Simulation summary

We ran RPBE on In impurity at the Σ9 (221)[1-10] symmetric tilt grain boundary in face-centered cubic Cu (one solute atom per 0.77 nm²) (remark: the same calculation in r2SCAN missed its lab check) and found that its segregation energy from a substitutional site in bulk Cu (negative if bound) (most stable site) is -0.27 eV.